DFT results

With PBEsol on HSE06 geometries, we obtain for a defect pair of hydrogen at an interstitial site and substitutional magnesium on the aluminum site (Hᵢ–Mg_Al) in corundum (Al₂O₃) (charge +2, spin 1, about C1 symmetry, nucleus: Al with 6 O at 1.83 to 2.00 Å, 3.26 Å from the atom with the most spin) (remark: the isotropic part lacks core polarization) an isotropic ²⁷Al HFCC of -9.81 MHz and a ²⁷Al dipolar hyperfine coupling b (A_∥ = a_iso + 2b) of 0.34 MHz.